Simulation summary

LAK on r2SCAN geometries gives an O atom (of a hydroxyl; neighbours Ga at 1.94 Å (which has 4 O), Zn at 2.00 Å (4 O), In at 2.34 Å (5 O); H at 1.005 Å; 1.0 Å from the defect) at an O vacancy holding two H (charge +2; as one H on metal and a hydroxyl; the missing O was bonded to 2 In and 1 Zn; nearest metals In at 2.1 Å, In at 2.1 Å, Zn at 2.6 Å, Zn at 3.6 Å and Zn at 3.6 Å) in low-density a-InGaZnO4 (ρ = 5.53 g/cm³) (remark: such values missed their lab check; a learned potential made the glass) an oxygen-17 quadrupolar coupling C_Q of -4.34 MHz and an asymmetry ηQ of the quadrupole coupling tensor of 0.24.
RPBE//r2SCAN+rVV10 gives the reaction O-Zr(NMe2)3* + NH3 → O-Zr(NH2)(NMe2)2* + HNMe2 (co-reactant's ligand exchange; following O-H* + Zr(NMe2)4 → O-Zr(NMe2)3* + HNMe2; the grafted Zr is bonded to one O and one OH of the surface) on α-cristobalite SiO2(101) with single silanols (one OH per surface Si) at 4.9 per nm² (1.63 nm² surface cell) (remark: not checked against measurements; other bonds change too) an energy of the separated products relative to the separated reactants of -1.07 eV, a reaction energy from separated reactants to adsorbed products, before desorption of -0.97 eV and a desorption energy of the gaseous product of -0.10 eV.